Calculated properties

We ran r2SCAN+D3(BJ) on Sc2InGaO6 in No. 146 (uniaxial strain ε = +3% along [1-100]) and found that its cell volume per atom is 11.4 Å^3/atom.

We ran GGA-PBEsol on InAlSb2 in No. 160 and found that its longitudinal wave speed cL in a polycrystal is 4.007 km s⁻¹, its speed of sound (shear waves, polycrystal) is 2.210 km s⁻¹ and its Debye characteristic temperature from elastic data is 231.3 K.

We ran GGA-PBEsol on cubic CuRh2O4 (under an applied pressure of 9 GPa) and found that its a-axis length is 8.358 Å, its crystallographic density Dx is 7.584 g/cm^3, its average nearest-neighbor distance is 1.966 Å, its minimum first-shell distance around Cu is 1.947 Å, its first-shell Cu bond distance (max.) is 1.947 Å and its relative volume variation is -4.211 %.

We ran GGA-PBEsol on Mo2S3Se in No. 156 (-1.5% isotropic strain within the (0001) plane) and found that its electron band mass is 0.50 m₀.

We ran LDA on ScGaN2 in No. 12 and found that its calculated bandgap energy is 1.42 eV.

We ran r²SCAN on KNbSe3 in No. 160 (under an applied pressure of 1.5 GPa) and found that its calculated bandgap energy is 0.22 eV.

We ran LDA on Ni3InBi in No. 187 (remark: without LO-TO splitting) and found that its highest phonon wavenumber at q = 0 (without LO–TO splitting) is 271 cm⁻¹.

We ran PBE+D3(BJ) on CuZnO2 in No. 156 and found that its near-Fermi-level density of states (DOS, window half-width ≈ 0.2 eV) is 0.644 states/eV per atom and its average Fermi velocity is 2.215 10⁵ m/s.

We ran PET-OMAD-S (machine-learned potential) on Al5P4As in No. 82 and found that its cell volume per atom is 20.9 Å^3/atom.

When W4S5Te3 in P3m1 is calculated with PBE+D3(BJ), the cell volume per atom is 19.7 Å^3/atom.

We ran GGA-PBE on IrNiGeSi in No. 6 (-0.75% isotropic strain within the (001) plane) and found that its cell volume per atom is 14.2 Å^3/atom.

When Hf5CN4 in No. 166 (+3% isotropic strain within the (0001) plane) is calculated with GGA-PBE, the cell volume per atom is 12.3 Å^3/atom.